First-principles data

[DFT-r2SCAN] GeS2Se (R-3, #148), (10-11) facet: surface energy = 0.2 J/m2